Calculated properties

optB86b-vdW predicts that HfNbV$_2$O$_8$ (P2) (spin-polarized, FM) has a net magnetic moment of 0.25 μB per atom.

PBE+U gives GdYNi7 (R-3m) a net magnetic moment of 0.64 μB per atom.

PBEsol predicts that MnFeAl$_2$Sn$_2$ (P$\bar{4}$m2) has a net magnetic moment of 0.38 μB per atom.

PBE+U predicts that Na2Li3Fe5O10 (P-1) has a net magnetic moment of 0.25 μB per atom.

PBEsol gives PdNi (Pmmn) a net magnetic moment of 0.52 μB per atom.

LDA predicts that Ca3Mn2O7 (Cmc21) (+3% uniaxial strain along [001], other dimensions held) has a net magnetic moment of 0.50 μB per atom.

PBEsol gives FeCoB$_2$ (Pmn2$_1$) ((010) in-plane biaxial strain of -0.75%) a net magnetic moment of 0.27 μB per atom.

r2SCAN predicts that BaNiV$_2$O$_7$ (Pmmn) has a net magnetic moment of 0.29 μB per atom.

PBE predicts that V$_2$S$_5$ (vanadium pentasulfide) (Cmmm) (at 1 gigapascals) has a net magnetic moment of 0.12 μB per atom.

PBEsol predicts that Fe$_2$Co$_3$PtNi$_6$ (Pm) has a net magnetic moment of 1.18 μB per atom.

LDA gives Pd$_3$Co$_2$NiSi$_3$ (Pm) (using the Pd$_3$Pt$_2$NiSi$_3$ cell parameters) a net magnetic moment of 0.14 μB per atom.

vdW-DF2 gives VZrSe$_4$ (P$\bar{6}$m2) (using the VReSe$_4$ cell parameters) a net magnetic moment of 0.15 μB per atom.